Calculated properties

trigonal Fe₂Ni (P-3m1)
functional: PBEsol+SOC
density of electronic states g(E) within roughly 0.2 eV on either side of the Fermi level: 1.300 states/eV per atom
maximum local spin moment: 2.663 Bohr magnetons
highest atom-resolved orbital moment mL in absolute value: 0.058 Bohr magnetons

monoclinic PtV₂S₆ (C2/m)
functional: r2SCAN+SOC
density of electronic states g(E) within roughly 0.2 eV on either side of the Fermi level: 0.171 states/eV per atom